Computed values

1. hydroxylated α-cristobalite SiO₂(101) with 4.9 single silanols per nm², reaction O-H* + SiPh(OMe)3 → O-SiPh(OMe)2* + MeOH (first ligand exchange), lateral cell area of 1.63 nm²: transition-state theory on HSE06-D3(BJ)//r²SCAN+rVV10 (remark: r2SCAN+rVV10 missed its lab check on barriers; a higher saddle may lie on the way) log10(k/s⁻¹) from the adsorbed state at 100 °C -3.2, log10(k/s⁻¹) from the adsorbed state at 200 °C 0.0, log10(k/s⁻¹) from the adsorbed state at 300 °C 2.0, log10(k/s⁻¹) from the adsorbed state at 400 °C 3.4
2. H-terminated Si(001)-(2×1), reaction H* + H* → H2(g) (recombinative desorption; both atoms leave one Si atom) with both atoms from the first of two neighbouring top atoms that aren't dimerised (SiH-H and SiH-H), lateral cell area of 2.36 nm²: transition-state theory on HSE06-D3(BJ)//r²SCAN+rVV10 (remark: r2SCAN+rVV10 missed its lab check on barriers) log10 of the rate coefficient for crossing the barrier, in s⁻¹, at 400 °C -0.7, log10 of the rate coefficient for crossing the barrier, in s⁻¹, at 600 °C 2.6, log10 of the rate coefficient for crossing the barrier, in s⁻¹, at 800 °C 4.7, log10 of the rate coefficient for crossing the barrier, in s⁻¹, at 1000 °C 6.1
3. otherwise clean Si(001)-2×1, reaction Cl* + H* → HCl(g) (recombinative desorption) at facing atoms of two dimer rows (Si-Cl and Ge-H), 2.36 nm² cell: transition-state theory on HSE06-D3(BJ)//r²SCAN+rVV10 (remark: r2SCAN+rVV10 missed its lab check on barriers; a state with two lone dangling bonds may have a lower, spin-polarized form; the products lie above the transition state) log10 of the rate coefficient for crossing the barrier, in s⁻¹, at 400 °C -0.3, log10 of the rate coefficient for crossing the barrier, in s⁻¹, at 600 °C 2.8, log10 of the rate coefficient for crossing the barrier, in s⁻¹, at 800 °C 4.8, log10 of the rate coefficient for crossing the barrier, in s⁻¹, at 1000 °C 6.2